Simulation summary

Within PET-OMat-S (machine-learned potential), CaPdAg [Imma] is found to have an average volume per atom of 20.8 Å3/atom.
A (010) film of MoPt2Si2Ge (about 9 Å thick (on the ordered crystal's own axes)) was studied in HSE, where its electronic density of states near the Fermi level (within about 0.2 eV) equals 0.360 states/eV per atom.
Within r2SCAN+rVV10, CaMgGa2Al (100) [I-4m2] (6.4 Å thin film) is found to have a workfunction of 3.97 eV.
The neutral Ag vacancy (8-fold site) in SrAg4 [I4/mmm] (25-atom supercell) was studied in optB86b-vdW, where its electronic density of states near the Fermi level (within about 0.4 eV) equals 0.351 states/eV per atom.
Within GGA-PBEsol, CaMgNi2In4 [Amm2] (remark: without LO-TO splitting) is found to have a highest-frequency Γ mode without LO–TO splitting of 206 cm-1.
Within TM, the neutral Nb vacancy in Nb2Pt9Au [P4/mmm] (24-atom host supercell, chemical potentials taken from the elemental phases) (remark: doubtful: it includes the strain energy of another functional's geometry) is found to have an energy of formation of 4.10 eV.
Zr5RuCo4 (101) [P4/mmm] (9.3 Å thin film) was studied in GGA-PBEsol, where its electronic density of states near the Fermi level (within about 0.2 eV) equals 0.978 states/eV per atom, its spin polarization near the Fermi level equals -3.16 % and its largest on-site spin moment equals 0.851 μ_B.
The (110) surface of Sc4HfRu [P4/mmm] (9.0 Å film) was studied in MS-B86bl (remark: doubtful: it includes the strain energy of another functional's geometry), where its γ_surf equals 1.41 J m-2.
TiTa6W5 (001) [Immm] (6.8 Å thin film) was studied in HISS, where its electronic density of states near the Fermi level (within about 0.2 eV) equals 0.736 states/eV per atom.
MgMnBi2S4Br2 [C2/m] was studied in HSE (remark: not the ground state), where its unit-cell parameter a equals 12.79 Å, its cell parameter along the b axis equals 3.926 Å, its unit-cell edge length c equals 9.603 Å, its ρ equals 5.410 g/cc, its average nearest-neighbor distance equals 2.588 Å and its conventional-cell β equals 91.80 deg.
BaCrO4 [I41/amd] was studied in PBEsol+U, where its calculated direct band gap equals 2.780 eV. When BaCrO4 (Pnma) is measured, the band gap is 2.6 eV.
Within SevenNet-l3i5 (machine-learned potential), an As substitutional on Ge (next to 1 Si and 3 Sn) in SnGe4Si [P3m1] (sublattice concentration 1/16) is found to have an energy of substitution of 0.02 eV.